- LiMgSbO4(210) slab (#91): r2SCAN+rVV10 surface energy σ 1.47 J/m^2
- FeCo5Ga2(113) slab (#123): DFT (r2SCAN) surface energy σ 2.31 J/m^2
- C13H7NF4(-112) slab (#2): r2SCAN+rVV10 surface energy σ 0.11 J/m^2
- Sc3GaO6(21-31) slab (#148): DFT (r2SCAN) surface energy σ 1.40 J/m^2
- Na3AlAs2(110) slab (#72): DFT (r2SCAN) surface energy σ 0.49 J/m^2
- FePt2Be(103) slab (#123): DFT (r2SCAN) surface energy σ 2.07 J/m^2
- SrCa2Sb2 (P-3m1), (20-21) surface: DFT (r2SCAN) surface energy σ 0.59 J/m^2
- MgZnTe2(112) slab (#115): r2SCAN+rVV10 surface energy σ 0.44 J/m^2